According to PBE0-D3(BJ) on r2SCAN+rVV10 geometries, the reaction Si-O + HBr → Si-Br + H-O of one molecule with one Si-O bond in organosilicate glass (SiCOH) with CH2 as a quarter of its bridges (modelled as Si32C16O48H32) (at one 1.6 Å bond picked as typical, with the attacked Si bonded to 4 O, and the leaving O to 2 Si at an angle of 158° to the bond) (remark: not checked against measurements; the glass is a bond-switching model) has a relative energy ΔE of the reactant complex (free gas + empty glass = 0) of -0.43 eV.
At the r2SCAN+rVV10 level, the reaction Mg-O + H2O → Mg-OH + H-O of one molecule with one Mg-O bond in amorphous MgAl2O4 network (at one 2.14 Å bond picked for a low product, with the attacked Mg bonded to 5 O, and the leaving O to 2 Al and 2 Mg at angles of 106°, 116° and 130° to the bond) (remark: not checked against measurements; a learned potential made the glass; other bonds change too; the search is unsure in glasses with a metal; includes a lasting rearrangement of the glass) shows a relative energy ΔE of the reactant complex (free gas + empty glass = 0) of -0.42 eV.
At the PBE0-D3(BJ) on r2SCAN+rVV10 geometries level, the reaction Si-Si + HF → Si-F + H-Si of one molecule with one Si-Si bond in amorphous SiOₓ with x = 1.5 (modelled as Si44O66) (at one 2.33 Å bond picked for a low transition state, with the attacked Si bonded to 2 O and 2 Si, and the leaving Si to 2 O and 2 Si at angles of 101°, 111° and 122° to the bond) (remark: not checked against measurements; the glass is a bond-switching model) shows a relative energy ΔE of the reactant complex (free gas + empty glass = 0) of -0.34 eV.
According to r2SCAN+rVV10, the reaction Ga-O + H2 → Ga-H + H-O of one molecule with one Ga-O bond in amorphous InGaZnO4 network (single site picked for low TS energy, d(Ga–O) = 1.89 Å, attacked Ga coordination 5 O, leaving O coordination 2 Ga + 1 Zn, angles to the bond at that O = 96°, 149°) (remark: not checked against measurements; a learned potential made the glass; other bonds change too; the search is unsure in glasses with a metal) has a relative energy ΔE of the reactant complex (free gas + empty glass = 0) of 0.87 eV.
At the PBE0-D3(BJ) on r2SCAN+rVV10 geometries level, the reaction Si-OH + HCl → Si-Cl + H2O of one molecule with one Si-OH bond in SiO2 (amorphous, Si:OH = 6:1, model formula Si36O75H6) (at one 1.62 Å bond in a linkage with Si–O–H angle 118°, chosen for a low saddle-point energy, nearest neighbours 4 O for the attacked Si and 1 H plus 1 Si for the leaving O) (remark: not checked against measurements; the glass is a bond-switching model) shows a relative energy ΔE of the reactant complex (free gas + empty glass = 0) of -0.54 eV.
At the rev-vdW-DF2 on r2SCAN+rVV10 geometries level, the reaction Si-O + H2O → Si-OH + H-O of one molecule with one Si-O bond in FSG dielectric (SiOF) with [F] = 7 at.% (Si36F8O68) (site selected as typical, Si–O distance 1.63 Å, first shell of 4 O for the attacked Si and 2 Si for the leaving O, Si–O–Si = 130°) (remark: not checked against measurements; the glass is a bond-switching model) shows a relative energy ΔE of the reactant complex (free gas + empty glass = 0) of 0.42 eV.
At the rev-vdW-DF2 on r2SCAN+rVV10 geometries level, the reaction Si-CH3 + NH3 → Si-NH2 + CH4 of one molecule with one Si-CH3 bond in Si30C10O55H30 supercell representing OSG (SiCOH) with 1 terminal methyl per 3 Si (for one 1.84 Å Si–C bond selected for low transition-state energy, attacked Si coordinated by 3 O and 1 C, leaving C by 3 H and 1 Si, at 107°, 113° and 114° to the breaking bond) (remark: not checked against measurements; the glass is a bond-switching model) shows a relative energy ΔE of the reactant complex (free gas + empty glass = 0) of -0.04 eV.
According to r2SCAN+rVV10, the reaction Si-N + H2O → Si-OH + H-N of one molecule with one Si-N bond in hydrogenated amorphous SiCN with 21 atomic percent hydrogen (simulated as Si46N32C26H28) (for one 1.84 Å bond between the attacked Si (bound to 1 N, 3 C) and the leaving N (bound to 3 Si, at 84° and 132° to the bond), selected for a low-energy transition state) (remark: not checked against measurements; the glass is a bond-switching model; this glass's gap and easiest reactions may be those of defects) has a relative energy ΔE of the reactant complex (free gas + empty glass = 0) of -0.47 eV.
At the rev-vdW-DF2 on r2SCAN+rVV10 geometries level, the reaction Si-N + HF → Si-F + H-N of one molecule with one Si-N bond in Si52N56H16 model of Si-rich a-SiN:H with 13% hydrogen content (one bond chosen as representative, 1.75 Å long, coordination 4 N at the attacked Si and 3 Si at the leaving N, angles to the bond at that N 118° and 127°) (remark: not checked against measurements; the glass is a bond-switching model) shows a relative energy ΔE of the reactant complex (free gas + empty glass = 0) of -0.54 eV.
At the rev-vdW-DF2 on r2SCAN+rVV10 geometries level, the reaction Si-O + HF → Si-F + H-O of one molecule with one Si-O bond in amorphous Al2SiO5 (at one 1.58 Å bond picked for a low transition state, with the attacked Si bonded to 4 O, and the leaving O to 1 Si and 1 Al at an angle of 142° to the bond) (remark: not checked against measurements; a learned potential made the glass; the search is unsure in glasses with a metal) shows a relative energy ΔE of the reactant complex (free gas + empty glass = 0) of -0.69 eV.
According to rev-vdW-DF2 on r2SCAN+rVV10 geometries, the reaction Nb-O + H2O → Nb-OH + H-O of one molecule with one Nb-O bond in amorphous Nb2O5 (at one 2 Å bond picked as typical, with the attacked Nb bonded to 6 O, and the leaving O to 2 Nb at an angle of 163° to the bond) (remark: not checked against measurements; a learned potential made the glass; other bonds change too; the search is unsure in glasses with a metal) has a relative energy ΔE of the reactant complex (free gas + empty glass = 0) of -0.71 eV.
According to r2SCAN+rVV10, the reaction Hf-N + NH3 → Hf-NH2 + H-N of one molecule with one Hf-N bond in amorphous Hf2Si2O5N2 (at one 2.01 Å bond picked for a low transition state and for a low product, with the attacked Hf bonded to 4 O and 2 N, and the leaving N to 2 Si and 1 Hf at angles of 121° and 138° to the bond) (remark: not checked against measurements; a learned potential made the glass; other bonds change too; the search is unsure in glasses with a metal) has a relative energy ΔE of the reactant complex (free gas + empty glass = 0) of -1.48 eV.